Calculated properties

crystal	symmetry	system	theory	remark	result	expt.
S8 Ta1 V2 W1	Pmm2, no. 25	-	rVV10	without LO-TO splitting	highest Γ-point phonon frequency 395 1/cm	-
Pd3TeS3Se2	Cm	-	HSE06 hybrid DFT	doubtful: the average over energy may be far from the value at the Fermi level itself, and can even change the other way	DOS within ~0.2 eV of EF 0.268 states/eV per atom	-
Al1 Ca1 O6 Sr1 Ta1	F-43m, no. 216	-	DFT (PBEsol)	-	electron effective mass 0.75 m_0	-
Ge1 Sc4 Se2 Te1	P2/m, no. 10	-	DFT (PBEsol)	-	bulk modulus K 80 GPa	-
Ca2Rh3Zn	R-3m	-	DFT (PBEsol)	-	electrical resistivity at 300 K 46.9 μΩ cm	-
HfNbTiN3	P312	-	DFT (PBEsol)	without LO-TO splitting	highest Γ-point phonon frequency 593 1/cm	-
Au1 Cs2 F6 Pb1	Fm-3m, no. 225	-	LAK	-	DOS within ~0.2 eV of EF 0.177 states/eV per atom	-
Ag1 F5 Fr1	C2/m, no. 12	+2% biaxial strain in the (010) plane	DFT (PBEsol)	-	atomic volume 19.3 Å^3/atom	-
Ge1 Si1 Y2 Zr2	P4mm, no. 99	-	DFT (PBEsol)	-	bulk modulus K 89 GPa	-
K3Sc3Se2STe3	Cm	-	r2SCAN+SOC	-	calculated bandgap energy 0.93 eV	-
Cd3Hg2S4Te	Imm2	+3% biaxial strain in the (100) plane	r2SCAN meta-GGA	-	lattice parameter a 4.417 Å; b-axis lattice constant 4.173 Å; length of lattice vector c 30.66 Å; ρ_calc 5.843 g/cm^3; average nearest-neighbor distance ⟨dNN⟩ 2.609 Å; minimum first-shell coordination distance d_min of Hg 2.596 Å	-
Ag1 O1 Te1	P1, no. 1	-3% biaxial strain in the (001) plane, other dimensions held	r2SCAN meta-GGA	-	calculated minimum direct energy gap 1.432 eV	-
Ag1 B1 O2	C2/m, no. 12	-	HSE06 hybrid DFT	-	calculated bandgap energy 3.28 eV	-
Cd1 Mg1 S1 Te1	Pmm2, no. 25	-	DFT (PBEsol)	-	formation enthalpy -0.78 eV atom⁻¹	-
La1 Zn1 Zr2	P4/mmm, no. 123	-	SevenNet-l3i5 (machine-learned potential)	-	formation enthalpy -0.03 eV atom⁻¹	-
WRuAl2	Cmcm	-	PET-MAD-S 1.6 (machine-learned potential)	-	atomic volume 14.5 Å^3/atom	-
TeAsBr	P3m1	-	rev-vdW-DF2	-	bulk modulus K 29 GPa	-
Al2 Pd1	Fm-3m, no. 225	-	DFT (PBEsol)	-	atomic volume 17.0 Å^3/atom	-
Co1 Si1 Ti1	P-62m, no. 189	+1.2% uniaxial strain along [11-20]	DFT (PBEsol)	without LO-TO splitting	highest Γ-point phonon frequency 448 1/cm	-
alpha-Bi2SeO5	-	+0.8% biaxial strain in the (100) plane	r2SCAN+D3(BJ)	-	d_max from O to its first coordination shell 2.448 Å; out-of-plane strain normal to (100) -0.698 %	-
La1 Lu1 O3	P63/mmc, no. 194	-	HISS+SOC	-	calculated minimum direct energy gap 5.553 eV	La1 Lu1 O3 (perovskite, Pnma): optical gap 5.6 eV
Se2 Sn1 Zn1	R3m, no. 160	-	HSE06 hybrid DFT	-	electron effective mass 0.15 m_0	-
Co1 Fe1 Si2 Sr1	I-4m2, no. 119	-	HSE06 hybrid DFT	-	bulk modulus K 80 GPa	-
Ba2 Hf1 N4 Zr1	I-4, no. 82	-	HSE06 hybrid DFT	-	calculated bandgap energy 3.14 eV	-